| compound | space group | system | functional | remark | result |
|---|---|---|---|---|---|
| Sn₂FeTaO₆ | P4/mmm, No. 123 | - | PET-OMat-S (machine-learned potential) | without LO-TO splitting | highest zone-center phonon frequency 708 cm-1 |
| Sc₂Ti₂O₇ | C2/m, No. 12 | (010) biaxial strain, ε∥ = +1.5%, ε⊥ = 0 | GGA-PBEsol | doubtful | mean electron effective mass 2.89 m_e |
| Ga₂AlAs₃ | P3m1, No. 156 | - | LDA | - | volume 22 Å³/atom |
| PbZnI₄ | P3m1, No. 156 | - | PBE+D3(BJ) | - | formation energy -0.8 eV/atom |
| Zn₂STe | P3m1, No. 156 | P3m1-ordered, unlike-pair fraction 12% | PBEsol+U | doubtful: it includes the strain energy of another functional's geometry | energy relative to the P3m1 order with 25% unlike pairs -1.272 meV/atom |
| TaO2Cl | P4/mmm | - | GGA-PBE | - | volume 19 Å³/atom |
| NiAg₂Al₃ | P4/mmm, No. 123 | under biaxial strain of +0.75% in the (001) plane | WC | - | density of states within about 0.2 eV of the Fermi level 0.274 states/eV per atom |
| AgCu₃Ni₂Sn₂ | Pm, No. 6 | - | GGA-PBEsol | - | formation energy 0.0 eV/atom |
| Mg₄As₂O₉ | P3̄, No. 147 | P3̄-ordered, unlike-pair fraction 25% | r²SCAN | doubtful: it includes the strain energy of another functional's geometry | energy relative to the P-3c1 order with 50% unlike pairs 379.3 meV/atom |
| BaAl₂HfO₆ | P2₁/m, No. 11 | - | HSE03 | - | calculated band gap 3.5 eV |
| In6Al2P7As | P3m1 | - | GGA-PBEsol | - | mean electron effective mass 0.08 m_e |
| ZrNiP | P6̄2m, No. 189 | - | PW91 | doubtful: it includes the strain energy of another functional's geometry | formation energy -1.1 eV/atom |
| AuSbAsBr | P3m1, No. 156 | under 2 GPa pressure | LDA | - | density of states within about 0.4 eV of the Fermi level 0.475 states/eV per atom |
| Nb₂AsP | Imm2, No. 44 | +1% [100] uniaxial strain | GGA-PBE | doubtful | density of states within about 0.2 eV of the Fermi level 0.182 states/eV per atom |
| Sc₄InN₅ | Immm, No. 71 | under biaxial strain of +3% in the (001) plane | GGA-PBEsol | - | calculated smallest direct gap 0.858 eV |
| hcp lutetium | - | under 2 GPa pressure | GGA-PBE | doubtful | mean Fermi velocity 3.117 10⁵ m/s |